Cu(BF4)F (space group P4/n) by r2SCAN meta-GGA => gap slope with pressure 19.9 meV/GPa, calculated gap slope with log volume -0.93 eV, calculated least direct gap slope with log volume -0.45 eV, log moment slope with log volume 0.05, hydrostatic bulk modulus 46.5 GPa
orthorhombic MgPd₅Pt₆ (space group Immm, orthorhombic) by r2SCAN meta-GGA => nearest neighbours (Mg–Pd) 2.73 Å, nearest neighbours (Pd–Pt) 2.75 Å, nearest neighbours (Pd–Pd) 2.76 Å, nearest neighbours (Pt–Pt) 2.76 Å
tetragonal MgHf₃Mn₂ (space group P4/mmm, tetragonal) by r2SCAN meta-GGA => nearest neighbours (Hf–Mn) 2.64 Å, nearest neighbours (Mg–Mg) 3.18 Å
orthorhombic Ti₂NbPt (space group Ama2, orthorhombic) by r2SCAN meta-GGA => mean Bader basin volume (Ti) 11.2 Å³, mean Bader basin volume (Nb) 16.9 Å³, mean Bader basin volume (Pt) 26.1 Å³
trigonal BaZnOTe (space group P3m1, trigonal) by r2SCAN+rVV10 => bulk modulus 50 GPa
triclinic C₁₀H₁₁NO₃S (space group P1̄, triclinic) by r2SCAN+rVV10 => electrons per atom (filled shells, N 2p) 3.6, band centre from the valence band top (filled shells, N 2p) -5.24 eV, electrons per atom (filled shells, S 3p) 1.5, band centre from the valence band top (filled shells, S 3p) -7.46 eV
Y6SbP2Se3 (space group C2/m) by r2SCAN meta-GGA => field gradient Vzz (Sb) 1.42 ×10²¹ V/m², field gradient's asymmetry (Sb) 0.72, quadrupole coupling size (Sb) 18.7 MHz, highest NQR line (Sb) 5.18 MHz, field gradient Vzz (P) 0.51 ×10²¹ V/m², field gradient's asymmetry (P) 0.82
hexagonal LaIrSi (space group P6₃/mmc, hexagonal) by r2SCAN meta-GGA => nearest neighbours (Ir–Si) 2.38 Å, nearest neighbours (La–Ir) 3.26 Å
monoclinic Na₃Pd₃IrO₈ (space group C2/m, monoclinic) by r2SCAN meta-GGA => sizes of spin moments (with spin-orbit coupling, Ir) 0.66 μB
tetragonal YSc₂Al (space group P4/mmm, tetragonal) by r2SCAN meta-GGA => field gradient Vzz (Al) 0.41 ×10²¹ V/m², field gradient's asymmetry (Al) 0.00, quadrupole coupling size (Al) 1.46 MHz, highest NQR line (Al) 0.437 MHz
monoclinic Y₄BiSb₂As (space group P2/m, monoclinic) by r2SCAN+rVV10 => bulk modulus 68 GPa
tetragonal Ti₅Mn₃ (space group P4/mmm, tetragonal) by r2SCAN meta-GGA => permittivity at 633 nm (ε1) 7.1, permittivity at 633 nm (ε2) 26